DFT results

compound & space group & system & theory & CBM depth below vacuum [eV] & lab value \\
\hline
wurtzite GaAs & P63mc & (11-20) surface, 4.0 Å film & HSE06@PBE & 3.46 & GaAs (F-43m): electron affinity 4.07 eV (p-type) \\
PbCdSe2 (100) surface & Pmn21, no. 31 & t_film = 6.1 Å & PBE & 4.13 & - \\
Cd3HgCl5Br3 & Cm, no. 8 & nanosheet, layer number N = 1 & HSE06@PBE & 4.31 & - \\
CsHClF & Ima2 & (010) surface, 10.3 Å film & PBEsol & 1.64 & - \\
CaCl2 & Fm-3m & (110) surface, 11.7 Å film & HSEsol & 1.36 & - \\
hexagonal CdTe (11-20) surface & - & t_film = 6.9 Å & SCAN & 3.60 & CdTe (F-43m): electron affinity 4.28 eV (p-type) \\
InN (110) surface & F-43m, no. 216 & t_film = 8.8 Å & PBE & 4.71 & InN (P63mc): electron affinity 5.8 eV (approximate value) \\
CuPt-ordered InGaAs2 & R3m & (11-20) surface, 8.3 Å film & r²SCAN+D4 & 3.83 & - \\
sphalerite ZnTe (110) surface & - & t_film = 4.4 Å & PBE & 3.09 & ZnTe (zincblende, F-43m): electron affinity 3.53 eV (300 K) \\
GaAlAs2 & Pmc21 & (010) surface, 6.9 Å film & PBEsol+D3(BJ) & 3.87 & - \\
HfZrO4 & P21/m & (010) surface, 7.2 Å film & HSE06@PBE & 1.64 & - \\
SiO2 & - & (100)-oriented film, ~8 Å thick & PBE & 4.08 & - \\